DFT results

[r²SCAN] HfZr₂Pt₄Ge₂Si₂ in Immm: compression modulus = 190 GPa
[LDA] BaAlGeH in P3m1, uniaxially strained by +1% along [0001]: mh* (harmonic average over directions) = 0.601 m_0, total energy per atom referenced to zero strain = 0.283 meV atom⁻¹, uniaxial tensile stress (negative in compression) = 0.531 GPa
[rev-vdW-DF2] MnPdPtO₆ in P312: calculated Eg = 0.78 eV
[GGA-PBEsol] Ag₃CuIn₄Te₈ in P4̄: ΔEf = -0.22 eV/atom